## Y8P3Te4Se in R-3m, La substituting for Y (next to 3 P and 3 Te), 1 in 16
optB88-vdW results
remark: doubtful: it includes the strain energy of another functional's geometry
ΔE_sub: 0.04 eV

## Sr2ScO3Cl in P4/nmm
r2SCAN results
hole effective mass m_h* harmonically averaged over directions: 1.701 m_0

## In3Al2N2P3 in Imm2, (010)-oriented surface, 3.8 Å thick
HSE06 results
calculated direct gap E_g,dir: 1.251 eV

## K2Pd3Te4 in Fmmm, (001)-oriented surface, 6.7 Å thick
HSE06 results
mean nearest-neighbour distance: 2.892 angstrom
z_max − z_min of the slab's atomic positions: 3.831 angstrom
minimum interatomic distance: 2.624 angstrom

## TaMo2C2 in C2/m
PBEsol results
cell volume per atom: 11.7 Å³ per atom

## InAl2AsSb2 in Imm2, (010)-oriented surface, 6.5 Å thick
HSE06 results
calculated band-gap energy: 0.70 eV

## Sr4Mg3Zn2, (110)-oriented slab, ~8 Å thick, indexed on the ordered crystal's axes, outermost Zn replaced by In
PBEsol results
work function: 2.87 eV

## Pd5InSb in P4/mmm, substitutional cobalt impurity at the palladium site (Co_Pd) (12-fold site), site fraction 1/20
PET-OMat-S (machine-learned potential) results
ΔE_sub: 1.49 eV

## PdNi, (001) film, about 9 Å thick ({311} on the underlying cubic axes)
PBEsol results
magnetic moment per atom: 0.54 μB/atom

## Zr3Ni4Si4 in Immm, substitutional hafnium impurity at the zirconium site (Hf_Zr) (12-fold site), site fraction 1/9
PET-OMAD-S (machine-learned potential) results
ΔE_sub: 0.09 eV

## Cu3V2O8 (copper(II) orthovanadate) in P21/c, substitutional chlorine impurity at the oxygen site (Cl_O) (site 2 of 4), site fraction 1/16
HSE06 results
remark: not the ground state; doubtful
calculated largest energy gap near the Fermi level: 1.748 eV
calculated E_LUMO − E_HOMO: 0.384 eV
cell spin magnetic moment: 5 μ_B
max. atomic spin moment m_s: 0.735 μ_B
experiment: undoped Cu3V2O8 (phase not stated): band gap 2.28 eV (hydrothermal synthesis with PVP)

## SrSn2Te3 in Pmc21, (110)-oriented surface, 12.1 Å thick
HSE06 results
mean nearest-neighbour distance: 3.006 angstrom
z_max − z_min of the slab's atomic positions: 12.42 angstrom
minimum interatomic distance: 2.871 angstrom